First-principles data

| Compound | Symmetry | System | Functional | Remark | Energy of substitution [eV] |
|---|---|---|---|---|---|
| trigonal Pt4TeS3Se4 | #156 | As-for-Se substitution (site 2 of 2), 1/12 substitution | GGA-PBEsol | - | 0.30 |
| trigonal ordered Sn0.375Si0.625 | #156 | Ga-for-Si substitution (site 4 of 5), 1/20 substitution | PET-OMAD-S (machine-learned potential) | - | 0.10 |
| Sn2GeSi5 | Cmm2 | Ga substituting for Si (site 3 of 3), 1 in 20 | GGA-PBE | doubtful: it includes the strain energy of another functional's geometry | 0.03 |
| Sr2ZrSnO6 | I4/m | Ba substituting for Sr, 1 in 6 | GGA-PBE | doubtful: it includes the strain energy of another functional's geometry | 0.08 |
| monoclinic Ge2Si | #8 | Mn-for-Si substitution, 1/10 substitution | PET-OMat-S (machine-learned potential) | - | 1.70 |
| rock-salt VC | #225 | S-for-C substitution, 1/16 substitution | GGA-PBE | doubtful: it includes the strain energy of another functional's geometry | 0.35 |
| trigonal ordered ZnSe0.5Te0.5 | #156 | I-for-Te substitution, 1/9 substitution | GGA-PBE | doubtful: it includes the strain energy of another functional's geometry | 0.84 |
| cubic PdSe2 | #205 | S-for-Se substitution, 1/16 substitution | SevenNet-l3i5 (machine-learned potential) | - | 0.17 |
| tetragonal NaHF2 | #140 | Ca-for-Na substitution, 1/8 substitution | GGA-PBE | doubtful: it includes the strain energy of another functional's geometry | 0.67 |
| cubic Na3SbO4 | #218 | Sn-for-Sb substitution, 1/4 substitution | GGA-PBE | doubtful: it includes the strain energy of another functional's geometry | 2.21 |
| trigonal In3GaSe3S | #156 | Si-for-Ga substitution, 1/4 substitution | PBE+D3(BJ) | - | 1.61 |
| rhombohedral Si2CGe | #160 | P-for-Ge substitution, 1/7 substitution | GGA-PBEsol | doubtful: it includes the strain energy of another functional's geometry | -0.85 |
| tetragonal BaCuZnAs2 | #119 | Cs-for-Ba substitution, 1/5 substitution | PET-OMat-S (machine-learned potential) | - | 1.88 |
| orthorhombic Y2Sc3In2N7 | #44 | Zr-for-In substitution (site 1 of 2), 1/4 substitution | GGA-PBEsol | doubtful: it includes the strain energy of another functional's geometry | -4.30 |
| InAlAsSb | R3m | Ge substituting for Al, 1 in 7 | GGA-PBEsol | - | 1.17 |
| triclinic SnSSe | #1 | Al-for-Sn substitution (next to 5 S and 1 Se), 1/8 substitution | PBE+D3(BJ) | - | -0.49 |
| trigonal TiZrS3Se | #156 | In-for-Zr substitution, 1/4 substitution | rev-vdW-DF2 | doubtful | 4.43 |
| ThB6 | Pm-3m | La substituting for Th, 1 in 4 | LDA+SOC | doubtful | -0.56 |
| Cu2O | Pn-3m | Pd substituting for Cu, 1 in 32 | GGA-PBEsol | doubtful: it includes the strain energy of another functional's geometry | 0.48 |
| wurtzite InN | P63mc | Al substituting for In, 1 in 18 | r²SCAN | - | -2.68 |
| tetragonal InGaAl2N4 | #111 | Zn-for-Ga substitution, biaxial ε∥ = +1% on (001), doping level 1/4 | GGA-PBE | doubtful: it includes the strain energy of another functional's geometry | 2.26 |
| Hf2ZrS6 | - | P substituting for S (next to 3 Hf) in a sheet, 1 in 18 | GGA-PBEsol | doubtful | 2.76 |
| trigonal ZrSnO4 | #164 | P-for-O substitution (next to 3 Sn), 1/16 substitution | r2SCAN+rVV10 | doubtful: it includes the strain energy of another functional's geometry | 5.16 |
| beta-Y2Si2O7 | - | Bi-for-Si substitution, 1/6 substitution | r²SCAN | doubtful: it includes the strain energy of another functional's geometry | 8.36 |